First-principles data

According to a learned potential, on slabs that it relaxed and DFT didn't, SrPdC4 in P6/mmm has a mean surface energy of the equilibrium shape, from slabs that a learned potential relaxed and DFT didn't of 0.81 J/m², a share of the equilibrium shape on its main form of face, from slabs that a learned potential relaxed and DFT didn't of 59 %, a flatness of the equilibrium shape, from slabs that a learned potential relaxed and DFT didn't of 4.77, an elongation of the equilibrium shape, from slabs that a learned potential relaxed and DFT didn't of 1 and a sphericity of the equilibrium shape, from slabs that a learned potential relaxed and DFT didn't of 0.65.
At the r²SCAN+U level, hexagonal CuBe3AlO5 in P63mc, #186 shows a formation energy of -2.77 eV/atom.
According to DFT (r2SCAN), tetragonal HfCd in P4mm, #99 has a volume of 21.3 Å³/atom.
At the DFT (r2SCAN) level, cubic Mg6GeO8 in Fm-3m, #225 shows a formation energy of -2.77 eV/atom.
At the DFT (r2SCAN) level, trigonal NaGa2Hf2N5 in P3m1, #156 shows a computed band gap of 0.19 eV.
At the DFT (r2SCAN) level, the (0 0 1) surface of tetragonal hafnium digermanide (HfGe2) in P4/nmm, #129 shows a surface energy of 0.72 J/m2.
At the r²SCAN+rVV10 level, trigonal GdIn13Se21 in P3, #143 shows a volume of 27.7 Å³/atom.
At the hybrid DFT (HSE06) level, PbMg8Hf7F48 in Fm-3m shows a computed band gap of 6.28 eV.
According to r²SCAN+rVV10, orthorhombic Gd2IrTe in Cmcm, #63 has a shear modulus of 33 GPa and a Young's modulus of 85 GPa.
According to r²SCAN+rVV10, orthorhombic CsCuThTe3 in Cmcm, #63 has a formation energy of -1.19 eV/atom.
At the DFT (r2SCAN) level, Pd8InB in P-31m shows a formation energy of -0.35 eV/atom.
At the DFT (r2SCAN) level, the (0001) surface of LaMgGa in P-62m shows a surface energy of 1.16 J/m2.
At the the study of doping limits (r²SCAN+rVV10, against HSE06's band edges) level, orthorhombic Ba2In2Se5 in Pbca, #61 shows a p-type doping limit above the valence-band top of -0.13 eV, a n-type doping limit below the conduction-band bottom of -0.11 eV and a higher doping limit of -0.11 eV.
At the r²SCAN+rVV10 level, orthorhombic Sn5GeO12 in Pmmm, #47 shows a bulk modulus of 217 GPa.
At the DFT (r2SCAN) level, monoclinic Na2SnS3 in C2/m, #12 shows a net magnetic moment of 0.00 μB/atom.
According to the study of a defect (r²SCAN, against HSE06's band edges), interstitial Cu in Sr6ScAl(BO3)6 in R-3 has a defect's formation energy in mid-gap, under the growth that favours it of 3.53 eV and a mid-gap cost of interstitial Cu from its element of 3.53 eV.